DFT results

According to r2SCAN meta-GGA, K2VO2(PO4) [P21/c] has a bulk over shear modulus of 1.84, a longitudinal sound speed of 3.93 km/s, a transverse sound speed of 2.21 km/s, a mean sound speed of 2.46 km/s, a Debye temperature of 289 K and a minimum lattice thermal conductivity of 0.73 W/(m K).
According to r2SCAN meta-GGA, Rh3Ge [I4/mcm] (remark: metallic, and in good metals electrons carry most of the heat) has a bulk over shear modulus of 3.01, a longitudinal sound speed of 5.50 km/s, a transverse sound speed of 2.64 km/s, a mean sound speed of 2.97 km/s, a Debye temperature of 367 K and a minimum lattice thermal conductivity of 1.0 W/(m K).
According to r²SCAN+rVV10, InGa4S7 [Pmn21] has a bulk over shear modulus of 1.49, a longitudinal sound speed of 3.79 km/s, a transverse sound speed of 2.25 km/s, a mean sound speed of 2.50 km/s, a Debye temperature of 260 K and a minimum lattice thermal conductivity of 0.56 W/(m K).
According to r2SCAN meta-GGA, GaRhLaCa [Amm2] (remark: metallic, and in good metals electrons carry most of the heat) has a bulk over shear modulus of 2.55, a longitudinal sound speed of 3.76 km/s, a transverse sound speed of 1.91 km/s, a mean sound speed of 2.14 km/s, a Debye temperature of 218 K and a minimum lattice thermal conductivity of 0.49 W/(m K).
According to r²SCAN+rVV10, Pd4Te3Br4 [P-1] has a bulk over shear modulus of 2.40, a longitudinal sound speed of 2.40 km/s, a transverse sound speed of 1.25 km/s, a mean sound speed of 1.39 km/s, a Debye temperature of 139 K and a minimum lattice thermal conductivity of 0.30 W/(m K).
According to r2SCAN meta-GGA, Cr5Al8 [R3m] (remark: metallic, and in good metals electrons carry most of the heat) has a bulk over shear modulus of 1.46, a longitudinal sound speed of 6.57 km/s, a transverse sound speed of 3.93 km/s, a mean sound speed of 4.35 km/s, a Debye temperature of 526 K and a minimum lattice thermal conductivity of 1.3 W/(m K).
At the r²SCAN+rVV10 level, Ga2CaCl8 [C2/m] shows a bulk over shear modulus of 2.98, a longitudinal sound speed of 2.48 km/s, a transverse sound speed of 1.19 km/s, a mean sound speed of 1.34 km/s, a Debye temperature of 132 K and a minimum lattice thermal conductivity of 0.30 W/(m K).
According to r²SCAN+rVV10, SnCdCuAgSe4 [I-4] has a bulk over shear modulus of 3.60, a longitudinal sound speed of 3.70 km/s, a transverse sound speed of 1.67 km/s, a mean sound speed of 1.88 km/s, a Debye temperature of 189 K and a minimum lattice thermal conductivity of 0.45 W/(m K).